First-principles data

formula; method; remark; closest Al contact distance at the base of the step [Å]; absolute value of the Hirshfeld magnetic moment at the step's foot [μ_B]
lone Pd adatom on stepped Al(111) at the B step (triangular microfacet); r2SCAN+rVV10; the adatom is metastable, as it's lower once it enters or rearranges the surface; 2.37; 0.00